First-principles data

HISS predicts that a C dangling bond (backed by three Si) with added H near the interface of SiO2 on the polar faces of 4H-SiC (model 2) (0.9 Å into the 4H-SiC from interface 2, the C face, (000-1), of 4H-SiC against SiO2) (remark: one site in one model; a lower structure may be missing; the same calculation in HSE06 missed its lab check) has an energy released on binding a free H atom, with the defect in charge state 0 both before and after of 4.45 eV, a H binding energy E<sub>b</sub> (vs. free atom, positive = bound, E<sub>F</sub> at the 4H-SiC VBM) of 4.45 eV, a hydrogen binding energy referenced to the isolated atom (Fermi energy at the center of the 4H-SiC bandgap, positive if favorable) of 4.45 eV and a H binding energy relative to the gas-phase atom (positive when bound, electron chemical potential at the 4H-SiC CBM) of 2.90 eV.